First-principles data

With r²SCAN, we obtain for rhombohedral CaCuPdZn (R3m, #160) a D(E) averaged from about 0.2 eV below to about 0.2 eV above EF of 0.391 states/eV per atom and an average Fermi velocity of 8.006 10⁵ m/s. With HSE, we obtain for the (110) surface plane of tetragonal Ba3O2 (I4_1md, #109) (8.2 Å film) (remark: doubtful: it includes the strain energy of another functional's geometry) a surface energy of 0.23 J/m^2. With MACE-MPA-0 (machine-learned potential), we obtain for orthorhombic InNi4Pd2Sn (Amm2, #38) a polycrystalline shear wave velocity of 2.195 km s⁻¹ and a θD from elastic constants of 303.5 K. With r²SCAN, we obtain for tetragonal Cu2GdGe2 (I4/mmm, #139) a D(E) averaged from about 0.2 eV below to about 0.2 eV above EF of 0.228 states/eV per atom, a spin polarization ratio near the Fermi energy of -4.29 % and a highest spin magnetic moment among all atomic sites of 6.814 μ_B. With MS-PBEl, we obtain for the (110) surface plane of tetragonal CuHf3 (P4/mmm, #123) (11.0 Å film) a D(E) averaged from about 0.2 eV below to about 0.2 eV above EF of 1.199 states/eV per atom. Calculations on the (11-20) surface of MgZn2SSe2 (P3m1) (8.0 Å film) with r²SCAN yield an EA of 3.35 eV. Calculations on rhombohedral Fe3Sb2Ti2 (R3m, #160) with r²SCAN yield a mh* (harmonic average over directions) of 0.789 m_0. Calculations on Sc2MnPt9 (P4/mmm) with PBEsol+DMFT yield a max. long-lived d moment (PM state) of 3.948 μ_B and a largest instantaneous d-shell magnetic moment of 4.046 μ_B. Calculations on a neutral Ni vacancy in tetragonal CoLa2NNi (P4/mmm, #123) (30-atom cell, from the pure elements) with N12 yield a formation energy of 0.39 eV. Calculations on a neutral Mo vacancy (site 1 of 3) in monoclinic Mo3S6Se4W2 (Cm, #8) (30-atom cell, from the pure elements) with rVV10 yield a formation energy of 5.54 eV. With HSE, we obtain for the (11-20) surface of TiVMo2N4 (P3m1) (4.2 Å film) a computed energy band gap of 0.00 eV. With HSE, we obtain for tetragonal Cr3VW2 (P4/mmm, #123) a D(E) averaged from about 0.2 eV below to about 0.2 eV above EF of 0.497 states/eV per atom.